DFT results

adsorbate-free TiN(100), one impact of a neutral 50 eV Ar atom, incident at 30° from the normal, on a line that passes 0.06 Å from N at the top and 1.98 Å from Ti 0.2 Å below the top, slab at 0 K, depths below the host's highest atom, negative above it by r2SCAN molecular dynamics (remark: one trajectory, not a mean) → distance from the projectile to its nearest atom (at 0.8 fs) 4.26 Å, distance from the projectile to its nearest atom (at 5 fs) 3.69 Å, distance from the projectile to its nearest atom (at 9.2 fs) 3.16 Å, distance from the projectile to its nearest atom (at 13.4 fs) 2.67 Å, distance from the projectile to its nearest atom (at 17.6 fs) 2.04 Å, distance from the projectile to its nearest atom (at 22.1 fs) 1.52 Å
H/Si(100)-(2×1) at 1 ML, one H on every dimer atom, with 6.8 per nm² of the H exchanged for Cl, one impact of a neutral 25 eV Ar atom, normal incidence, impact parameters 1.95 Å to Cl (1.9 Å above the surface) and 1.23 Å to Si (2.5 Å below), slab at 0 K, depth measured from the topmost host atom, positive inward by r2SCAN molecular dynamics (remark: one trajectory, not a mean) → distance from the projectile to its nearest atom (at 1.2 fs) 3.69 Å, distance from the projectile to its nearest atom (at 7.1 fs) 3.15 Å, distance from the projectile to its nearest atom (at 13 fs) 2.68 Å, distance from the projectile to its nearest atom (at 19.1 fs) 2.31 Å, distance from the projectile to its nearest atom (at 25.5 fs) 2.15 Å, distance from the projectile to its nearest atom (at 32.3 fs) 2.28 Å
α-cristobalite SiO2(101) with 4.9 single silanols per nm², after adding 2.5 HCl per nm², one impact of a neutral 25 eV Ar atom, incident along the normal, on a line that passes 1.64 Å from O 0.3 Å below the top and 1.97 Å from H at the top, slab at 0 K, depths below the host's highest atom, negative above it by r2SCAN molecular dynamics (remark: one trajectory, not a mean) → distance from the projectile to its nearest atom (at 427.7 fs) 3.21 Å
bare W(100) surface, one impact of a neutral 25 eV He atom, perpendicular impact on a slab at 0 K, lateral offsets of 1.16 and 1.63 Å from two uppermost W atoms, depth positive below the highest host atom and negative above by r2SCAN molecular dynamics (remark: one trajectory, not a mean) → distance from the projectile to its nearest atom (at 12.8 fs) 1.33 Å, distance from the projectile to its nearest atom (at 15.3 fs) 1.33 Å, distance from the projectile to its nearest atom (at 36 fs) 1.04 Å, distance from the projectile to its nearest atom (at 60.4 fs) 1.54 Å, distance from the projectile to its nearest atom (at 124.9 fs) 1.51 Å, distance from the projectile to its nearest atom (at 247.8 fs) 1.58 Å